Simulation summary

We ran HSEsol on Li2PdZnO4 (space group P2/m) (remark: doubtful) and found that its hole mass (harmonic mean over directions) is 1.153 m_e.
When Mg$_{2}$CdZn$_{2}$Se$_{5}$ (space group Imm2) is calculated with r2SCAN+D3(BJ), the hole mass (harmonic mean over directions) is 0.578 m_e.
When Pb$_{4}$CdTe$_{5}$ (space group C2/m) is calculated with vdW-DF, the hole mass (harmonic mean over directions) is 0.209 m_e.
When Zn$_{3}$CdSTe$_{3}$ (space group R3m) is calculated with r2SCAN meta-GGA, the hole mass (harmonic mean over directions) is 0.259 m_e and the energy of mixing from Cd4STe3 and Zn4STe3 in the P-43m structure is 12.14 meV/atom.
We ran LMBJ on NaCu$_{3}$ZrTe$_{2}$S$_{2}$ (space group Cmm2) and found that its hole mass (harmonic mean over directions) is 0.699 m_e.
We ran r2SCAN meta-GGA on K$_{2}$Pb$_{2}$AsSb (space group P3m1) and found that its hole mass (harmonic mean over directions) is 0.402 m_e.
When CsK$_{5}$H$_{4}$F$_{2}$ (space group C2/m) is calculated with r2SCAN+D3(BJ)-ATM+SOC (remark: doubtful), the hole mass (harmonic mean over directions) is 1.847 m_e.
We ran r2SCAN+D3(BJ) on ZrTeSe$_{4}$ (space group C2/m) and found that its hole mass (harmonic mean over directions) is 0.178 m_e.